* CsLaSe$_2$ [R$\bar{3}$m, no. 166]: r2SCAN lattice thermal conductivity along the most conductive direction at 300 K (BTE, r2SCAN) 2.38 W/(m·K)
* Ta2N [P-3m1]: r2SCAN volume per atom 13.3 Å^3/atom
* Dy4MgS7 [C2/m], (10-1) surface: r2SCAN+rVV10 surface energy γ 0.86 J/m2
* (100) TiIrBe$_2$ surface [Fm$\bar{3}$m, no. 225]: r2SCAN surface energy γ 2.44 J/m2
* YCo$_2$B$_2$ [I4/mmm, no. 139]: r2SCAN+rVV10, from the optical spectrum intraband plasma frequency 4.38 eV
* Ag$_2$MgSnS$_4$ [P$\bar{4}$2m, no. 111]: HSE06 calculated bandgap 1.60 eV
* alpha-boron oxide: HSE06 calculated minimum direct energy gap 8.71 eV
* Ho2NiMnO6 [P21/c]: Boltzmann equation in r2SCAN+U relative contribution of phonon coherences to the lattice thermal conductivity at 300 K (BTE, r2SCAN+U) 5.12 %, mean phonon Γ/ω at 300 K (r2SCAN+U BTE) 1.67 %
* Y$_3$CoO$_6$ [R$\bar{3}$, no. 148], temperature: 300, grain: 20: r2SCAN lattice thermal conductivity along the most conductive direction at 300 K (BTE, r2SCAN) 12.83 W/(m·K), κ$_L$ (avg., isotopically pure, 300 K, r2SCAN-BTE) 11.65 W/(m·K), r2SCAN BTE 4ph share of heat-carrying phonon scattering at T = 300 K 1.9 %, phonon MFP at 50% of cumulative κ$_L$ at 300 K from the Boltzmann transport equation with r2SCAN 111.5 nm, κ$_{ph}$,a (300 K, r2SCAN BTE) 12.83 W/(m·K), component of the lattice thermal conductivity tensor along b at 300 K (DFT-r2SCAN, BTE) 12.83 W/(m·K)
* Sr2LuPt7P3 [I-4m2], (001) surface: r2SCAN surface energy γ 1.22 J/m2
* La$_2$BiN [P4/nmm, no. 129]: r2SCAN, harmonic min ω$_{opt}$(Γ) (r2SCAN, < 0 if imaginary) -5 cm^-1, ω$_{max}$(Γ) (r2SCAN, no LO-TO splitting) 474 cm^-1, ω$_{min}$ at cell-doubling q-points (r2SCAN, negative if imaginary) -34 cm^-1, frequency of the leading phonon instability in r²SCAN (negative, 0 if no mode is unstable) -34 cm^-1, phonon cutoff frequency from r2SCAN 523 cm^-1
* Mo$_4$N$_3$ [Imm2, no. 44]: Meep, on r2SCAN WGP extinction ratio at 193 nm 23.7 dB, TM transmittance of the wire-grid polarizer at 193 nm 33 %
* Ti$_2$GaC MAX phase [P6$_3$/mmc, no. 194]: phonons alone in r2SCAN, at 300 K conduction-electron mean free path at 300 K calculated with r2SCAN plus any correction for spin-orbit interaction 11.7 nm, phonon-limited electrical resistivity at 300 K 14.70 micro-ohm cm
* (100) K$_2$GeSe$_3$ surface [P$\bar{1}$, no. 2]: r2SCAN+rVV10 surface energy γ 0.24 J/m2
* Pd4Cu3Al2 [P-3m1], (11-20) surface: r2SCAN surface energy γ 1.62 J/m2
* Sc$_2$GeSe [R$\bar{3}$m, no. 166]: r2SCAN calculated density 4.80 g/cc, ΔE vs. competing phases 2 meV atom⁻¹, cohesive energy (E$_{coh}$) 5.04 eV/atom, total DOS at the Fermi energy 0.15 per eV per atom
* (103) Cr$_2$Mn$_3$Ga surface [P4/mmm, no. 123]: r2SCAN vacuum work function 4.55 eV
* Ba$_4$InNbO$_8$ [Cmmm, no. 65]: HSE06 calculated minimum direct energy gap 4.80 eV, calculated density 6.39 g/cc, ΔE vs. competing phases -36 meV atom⁻¹
* CaPt$_4$Si$_2$ [P4$_2$/mnm, no. 136]: phonons alone in PBEsol, at 300 K, with spin-orbit coupling electron-phonon resistivity at 300 K (SOC included) 41.30 micro-ohm cm, electronic mean free path ℓ at T = 300 K with spin–orbit interaction 5.0 nm
* Zn$_3$BeS$_4$ [I$\bar{4}$2m, no. 121], temperature: 300: Boltzmann equation in r2SCAN average lattice thermal conductivity at 300 K from the Boltzmann transport equation with r2SCAN 18.77 W/(m·K), lattice thermal conductivity along the least conductive direction at 300 K (r2SCAN) 18.4 W/(m·K), κ$_L$ anisotropy (max/min) at 300 K from the r²SCAN phonon BTE 1.06, average phonon linewidth-to-frequency ratio at 300 K from the Boltzmann transport equation with r2SCAN 0.74 %, fraction of the phonon thermal conductivity carried by interband tunneling at 300 K (r2SCAN BTE) 0.55 %
* TaRuAs [Pnma, no. 62]: r2SCAN calculated bandgap 0.00 eV
* Ho2Tm2Ir3 [R-3m]: r2SCAN ΔE$_f$ -1.00 eV/atom
* Ag$_3$BiTe$_4$ [C2/m, no. 12]: Meep, on r2SCAN+rVV10 WGP extinction ratio at 248 nm 18.6 dB, TM transmittance of the wire-grid polarizer at 248 nm 43 %
* tetragonal AgGeInS4 [I-4]: r2SCAN+rVV10 volume per atom 23.0 Å^3/atom
* Nb$_2$Te [P4/nmm, no. 129]: r2SCAN ΔE$_f$ -0.34 eV/atom
* D019 MoIr$_3$: r2SCAN bulk modulus 366 GPa
* (211) Ru$_2$FeSi surface [Fm$\bar{3}$m, no. 225]: r2SCAN vacuum work function 4.42 eV
* MnNi5 [Cmmm]: r2SCAN total magnetic moment per atom 1.17 Bohr magnetons per atom
* (110) Ga$_{11}$S$_{16}$ surface [P$\bar{4}$m2, no. 115]: r2SCAN vacuum work function 4.64 eV
* K$_4$MgMo$_3$O$_{12}$ [P$\bar{1}$, no. 2]: r2SCAN calculated density 3.14 g/cc, ΔE vs. competing phases 2 meV atom⁻¹, cohesive energy (E$_{coh}$) 5.16 eV/atom
* cubic double perovskite Ba$_2$ScTaO$_6$: Boltzmann equation in r2SCAN fraction of the phonon thermal conductivity carried by interband tunneling at 300 K (r2SCAN BTE) 4.90 %, κ$_L$ anisotropy (max/min) at 300 K from the r²SCAN phonon BTE 1.00, lattice thermal conductivity along the least conductive direction at 300 K (BTE, r2SCAN) 7.53 W/(m·K), average frequency-normalised phonon broadening at 300 K at the r2SCAN level 1.8 %, average lattice thermal conductivity at 300 K from the Boltzmann transport equation with r2SCAN 7.53 W/(m·K)
* strontium orthogermanate [P2$_1$/c, no. 14]: r2SCAN with independent particles and HSE06's gap, at long wavelengths long-wavelength birefringence in the independent-particle approximation 0.024, static refractive index in the independent-particle approximation 1.76